DFT results

α-Al2O3 (space group R-3c), N on O's site next to a vacancy of Al, charge -3, spin 1/2, about C1 symmetry, nucleus: Al with 1 N at 1.82 Å and 5 O at 1.89 to 2.01 Å, 1.82 Å from the atom with the most spin by PBEsol on HSE06 geometries → ²⁷Al quadrupolar coupling constant -10.3 MHz, ∫(ρ↑ − ρ↓) dV over the atom's Voronoi cell 0.005 electrons